{"compound": "oxygen vacancy (V_O) in the vicinity of the β-Ga₂O₃(-201)/amorphous SiO₂ interface", "system": "5.8 Å into the amorphous SiO2 from interface 2, at a site bonded to 2 Si", "method": "HISS", "remark": "one site in one model; a metastable level in HSE06; not converged with the cell's size; the same calculation in HSE06 missed its lab check", "ε(+2/+1) above the β-Ga₂O₃ valence band maximum [eV]": 4.23, "ε(+1/0) above the β-Ga₂O₃ valence band maximum [eV]": 2.73}
{"compound": "oxygen vacancy (V_O) in the vicinity of the β-Ga₂O₃(-201)/amorphous Al₂O₃ interface", "system": "3.3 Å into the β-Ga2O3 from interface 1, at a site bonded to 3 Ga", "method": "TASK", "remark": "one site in one model; a metastable level in HSE06; the same calculation in HSE06 missed its lab check", "ε(+2/+1) above the β-Ga₂O₃ valence band maximum [eV]": 2.49, "ε(+1/0) above the β-Ga₂O₃ valence band maximum [eV]": 2.14}